Computed values

SrMgAg5 (space group I-4m2), -0.75% uniaxial strain along [001]
functional: optB88-vdW
average DOS within approximately ±0.2 eV of the Fermi level: 0.377 states/eV per atom

δ′-NbN (space group P63/mmc), -0.5% biaxial strain in the (11-20) plane
functional: SCAN
average DOS within approximately ±0.2 eV of the Fermi level: 0.186 states/eV per atom
average vF: 4.629 10⁵ m/s
elastic strain energy: -1.230 meV/atom
half-trace of the in-plane stress tensor (compression negative): -3.577 GPa